[RPBE//rev-vdW-DF2] bond scission in SiI₃N(C(CH₃)(NCH(CH₃)₂))(CH(CH₃)₂)* giving iPr-amd* + SiI₃* on NiSi(111) with mixed Ni/Si termination, iPr-amd: N,N'-diisopropylacetamidinate (remark: a lower, chelated state may have been missed; only an estimate, as no saddle converged; the reactant is unbound in this method, so this means little): activation barrier from the adsorbed reactant = 0.49 eV
[HISS] interstitial carbon close to the interface of SiO₂ with the (11̄00) face of 4H-SiC, 5.7 Å into the amorphous SiO2 from interface 1, bonded to 1 O + 1 Si at charge +2, bonded to 1 O + 2 Si at charge -2 (remark: one site in one model; one charge is only metastable; includes a wider rearrangement of the stack; the same calculation in HSE06 missed its lab check): transition level above valence band of 4H-SiC (0/-1) = 3.96 eV
[r²SCAN+rVV10] Al(001)/P4mm-PbZr₀.₅Ti₀.₅O₃(001)/Al(001) junction in short circuit, 17 cation planes thick, ending in PbO, ordered alloy, fcc Al strained to fit the film, abrupt single-domain model, at the interface that the polarization points away from (remark: not checked against measurements; an electrode reconstructed): distance from the film's outermost cations to the electrode's first plane = 2.73 Å, buckling of the electrode's first plane = 0.90 Å, Bader charge of the nearer half of the electrode = 4.69 e/nm², mean Bader charge of the film's outermost O = -1.51 e, greatest height of the film's O beyond its outermost cations = 0.61 Å
[PBEsol on rescaled r²SCAN geometries] orthorhombic Si2 Ti1 [Fddd, no. 70], freestanding 0.64 nm (001) film, with a the shortest axis and c the longest, 3 atomic layers, with 5.1 F atoms/nm² adsorbed in an ordered layer on the top face, 300 K, current along [1-10] (remark: not checked against measurements; functionals differ widely on its moments): ballistic conductance per width (Fermi level shifted by -0.2 eV) = 2.88 G₀/nm, ballistic conductance per width (Fermi level shifted by -0.1 eV) = 3.09 G₀/nm, ballistic conductance per width (Fermi level shifted by +0.1 eV) = 3.72 G₀/nm, ballistic conductance per width (Fermi level shifted by +0.2 eV) = 4.51 G₀/nm